r2SCAN+rVV10 predicts that Ag(111) on CaAl4O7(11-1) has an interfacial dipole energy of -1.00 eV.
r2SCAN+rVV10 predicts that tetragonal BaTiO3(100) on c-BN(100) has an interfacial dipole energy of -0.32 eV.
r2SCAN+rVV10 gives ScPd3(110) on InSb(110) an interfacial dipole energy of -0.13 eV.
r2SCAN+rVV10 predicts that 1L-WTe2/1L-Mo0.75W0.25Te2 has an interface dipole potential step of -0.048 eV.
r2SCAN+rVV10 gives Mo(100) on SiO2(001) (P41212) an interfacial dipole energy of -1.04 eV.
r2SCAN+rVV10 predicts that ZrSi2(010) on BaAu2O4(112) has an interfacial dipole energy of -1.09 eV.
r2SCAN+rVV10 gives Os(0001) on LaSb5O12(10-14) an interfacial dipole energy of -0.28 eV.
r2SCAN+rVV10 gives TaP(001) on ScN(100) an interfacial dipole energy of 1.01 eV.
r2SCAN+rVV10 gives ZnSnSb2(101) on AgGaTe2(101), lattice match 2 a dipole at the interface of -0.49 eV.
r2SCAN+rVV10 predicts that MoS2 on MgPSe3 has an interface dipole potential step of 0.091 eV.
r2SCAN+rVV10 predicts that Mo3Ge(110) on trigonal SiO2(01-11) has an interfacial dipole energy of -0.23 eV.
r2SCAN+rVV10 gives R3m NiS(10-11) on R-3 MnTiO3(01-12) an interfacial dipole energy of 1.05 eV.
r2SCAN+rVV10 predicts that InP(100) on CdSnAs2(100), lattice match 3 has a dipole at the interface of 0.35 eV.
r2SCAN+rVV10 predicts that I4/mmm WSi2(001) on Ia-3 In2O3(100) has an interfacial dipole energy of -0.68 eV.
r2SCAN+rVV10 gives 1L-Bi2Te3/1L-phosphorene an interface dipole potential step of -0.052 eV.
r2SCAN+rVV10 predicts that MgPSe3 on BiTeBr has an interface dipole potential step of -0.021 eV.
r2SCAN+rVV10 predicts that LaCd(111) on Si2N2O(100) has an interfacial dipole energy of -1.81 eV.
r2SCAN+rVV10 gives 1L-BiTeBr/1L-In2Se3-down (remark: unreliable, as it has next to no gap) an interface dipole potential step of 0.009 eV.
r2SCAN+rVV10 predicts that Ge4As2Te7(0001) on YScO3(110) has an interfacial dipole energy of 0.64 eV.
r2SCAN+rVV10 predicts that WN(10-12) on tetragonal ZrO2(001) has an interfacial dipole energy of 0.50 eV.
r2SCAN+rVV10 gives I4/mmm WSi2(001) on I-42d SiO2(110) an interfacial dipole energy of -0.50 eV.
r2SCAN+rVV10 predicts that Bi2Sn2O7(110) on BeSe(110) has an interfacial dipole energy of -1.12 eV.
r2SCAN+rVV10 gives 1L-GeSe/1L-SnSe2 (remark: unreliable, as it has next to no gap) an interface dipole potential step of -0.564 eV.
r2SCAN+rVV10 predicts that HfB12(111) on BaAgP(0001) has an interfacial dipole energy of 3.57 eV.
r2SCAN+rVV10 gives Cu3NbS4(110) on Na2O(110) an interfacial dipole energy of 3.03 eV.
r2SCAN+rVV10 predicts that C2/m TaTe2(20-1) on Cmc21 Si2N2O(100) has an interfacial dipole energy of 0.35 eV.
r2SCAN+rVV10 predicts that Zr3GeO8(001) on CaCd2P2(0001) has an interfacial dipole energy of -0.29 eV.
r2SCAN+rVV10 gives tetragonal YSi2(001) on Cu3VSe4(100) an interfacial dipole energy of -0.50 eV.
r2SCAN+rVV10 predicts that I41/amd Sn(100) on Cmc21 Si2N2O(100) has an interfacial dipole energy of -1.04 eV.
r2SCAN+rVV10 predicts that Si3Ge(112) [diamond structure (110)] on CuCl(110) has a dipole at the interface of 0.03 eV.
r2SCAN+rVV10 gives Fd-3m C(100) on P63mc CdS(10-10) an interfacial dipole energy of -0.04 eV.
r2SCAN+rVV10 gives LuRh2(110) on In2O3(110) an interfacial dipole energy of -0.13 eV.